Simulation summary

Formula & Space group & Functional & Result \\
\hline
BaIrSb$_{2}$ (barium iridium antimonide) & Cmcm & r²SCAN+rVV10 & ε$_{2}$^inter(0.5 eV) 39; ε$_{2}$^inter(0.75 eV) 34; ε$_{2}$^inter(1 eV) 26; ε$_{2}$^inter(1.25 eV) 17; ε$_{2}$^inter(1.5 eV) 15; ε$_{2}$^inter(2 eV) 13 \\
Ti4Ga2AlGe5 & I-4m2 & r2SCAN & ε$_{2}$^inter(0.5 eV) 63; ε$_{2}$^inter(0.75 eV) 37; ε$_{2}$^inter(1 eV) 27; ε$_{2}$^inter(1.25 eV) 22; ε$_{2}$^inter(1.5 eV) 24; ε$_{2}$^inter(2 eV) 25 \\
Y-Mg-Rh compound YMgRh$_{4}$ & F$\bar{4}$3m & r2SCAN & ε$_{2}$^inter(3 eV) 8.8; ε$_{2}$^inter(5 eV) 8.0 \\
La2Rh9B6 & P6/mmm & r2SCAN & ε$_{2}$^inter(3 eV) 10; ε$_{2}$^inter(5 eV) 9.6 \\
Sr-Au-In compound Sr$_{2}$Au$_{2}$In & P4/mbm & r2SCAN & ε$_{2}$^inter(3 eV) 5.2; ε$_{2}$^inter(5 eV) 4.9 \\
Hf4Al3 & P6/mmm & r2SCAN & ε$_{2}$^inter(3 eV) 13; ε$_{2}$^inter(5 eV) 8.8 \\
La-Cu-Ag compound La$_{5}$Cu$_{2}$Ag$_{5}$ & C2/m & r2SCAN & ε$_{2}$^inter(0.5 eV) 96; ε$_{2}$^inter(0.75 eV) 57; ε$_{2}$^inter(1 eV) 43; ε$_{2}$^inter(1.25 eV) 30; ε$_{2}$^inter(1.5 eV) 22; ε$_{2}$^inter(2 eV) 9.3 \\
La-Cu-Al compound La$_{2}$CuAl$_{3}$ & P6$_{3}$/mmc & r2SCAN & ε$_{2}$^inter(3 eV) 14; ε$_{2}$^inter(5 eV) 7.6 \\
Y6AgTe3Se2 & C2/m & r²SCAN+rVV10 & ε$_{2}$^inter(0.5 eV) 35; ε$_{2}$^inter(0.75 eV) 35; ε$_{2}$^inter(1 eV) 30; ε$_{2}$^inter(1.25 eV) 19; ε$_{2}$^inter(1.5 eV) 12; ε$_{2}$^inter(2 eV) 7.0 \\
Co-Zr-In compound Co$_{2}$ZrIn & Fm$\bar{3}$m & r2SCAN & ε$_{2}$^inter(3 eV) 16; ε$_{2}$^inter(5 eV) 9.2 \\
Pr-Cd compound PrCd & Pm$\bar{3}$m & r2SCAN & ε$_{2}$^inter(0.5 eV) 27; ε$_{2}$^inter(0.75 eV) 27; ε$_{2}$^inter(1 eV) 29; ε$_{2}$^inter(1.25 eV) 30; ε$_{2}$^inter(1.5 eV) 20; ε$_{2}$^inter(2 eV) 17 \\
Y-Ag-In compound Y$_{6}$Ag$_{5}$In & Cmmm & r2SCAN & ε$_{2}$^inter(3 eV) 7.3; ε$_{2}$^inter(5 eV) 4.4 \\